DFT results

We ran SevenNet-l3i5 (machine-learned potential) on InCuSc (P63/mmc) and found that its heat of formation is -0.34 eV atom⁻¹.
When Ag4PtPd4 (I4/mmm) (+2% strain applied along the [001] axis) is calculated with AM05, the mean density of states in a window of roughly ±0.2 eV centred on EF is 0.532 states/eV per atom, the elastic strain energy is 1.485 meV atom⁻¹ and the σ_uniaxial (tensile > 0) is 1.512 GPa.
We ran LDA on Pt2Ru4WTa (I4/mmm) and found that its mean atomic volume is 14.1 A^3/atom.
When Zn4AuPt3 (P4/mmm) is calculated with PBEsol (remark: without LO-TO splitting), the highest optical phonon frequency at Γ is 217 cm-1.
When SrRa2S3 (Immm) is calculated with PBEsol, the heat of formation is -2.03 eV atom⁻¹.
We ran rMS-RPBEl on AsTe2 (P-3m1) and found that its theoretical Eg is 0.00 eV.
We ran r²SCAN on calcium monoaluminate (Cmcm) and found that its volumetric mass density is 3.950 g/cm³, its mean nearest-neighbour (NN) spacing is 1.946 Å, its length of lattice vector a is 2.909 Å, its unit-cell parameter b is 9.504 Å, its unit-cell parameter c is 9.613 Å and its average distance from the Al site to its 6 nearest neighbors is 1.955 Å. Experimentally, CaAl2O4 (P21/c) has a density of 2.98 g/cm³ (printed as relative density).
When CuAuZrHf (Cmm2) is calculated with r²SCAN, the mean density of states in a window of roughly ±0.4 eV centred on EF is 0.506 states/eV per atom and the highest Γ-point phonon frequency of the simulation cell is 205.1 cm-1.
When SrCuCl4 (I4/mcm) is calculated with HSE06 (remark: not the ground state; doubtful), the directionally averaged hole effective mass (harmonic mean) is 0.955 m_0.
When BaInGa3 (I-4m2) (+2% biaxial strain in the (001) plane) is calculated with PET-MAD-S 1.6 (machine-learned potential), the lowest ω_opt(Γ) (< 0 if imaginary) is 61.61 cm-1.
When GaAcSrO4 (I4mm) is calculated with r²SCAN, the lowest ω_opt(Γ) (< 0 if imaginary) is 97.29 cm-1, the average high-frequency dielectric constant is 4.085, the n∞ (orientational average) is 2.021 and the optical anisotropy Δn (ne − no) is 0.010.
When Ru2BaSb2 (I4/mmm) is calculated with PBEsol, the mean density of states in a window of roughly ±0.2 eV centred on EF is 0.386 states/eV per atom.